First-principles data

Compound & Space group & Case & Theory & Remark & Energy relative to the unstrained structure at 10% tensile strain [meV/atom] & Energy relative to the unstrained structure at 12.5% tensile strain [meV/atom] & Energy relative to the unstrained structure at 15% tensile strain [meV/atom] & Energy relative to the unstrained structure at 17.5% tensile strain [meV/atom] & Energy relative to the unstrained structure at 20% tensile strain [meV/atom] & Energy relative to the unstrained structure at 21.3% tensile strain [meV/atom] \\
\hline
cubic elemental silver & Fm$\bar{3}$m, cubic & tensile loading in the [111] direction, uniaxial stress state & r2SCAN meta-GGA & past the first instability in r2SCAN & 53.0 & 78.4 & 106.4 & 136.3 & 167.2 & 183.6 \\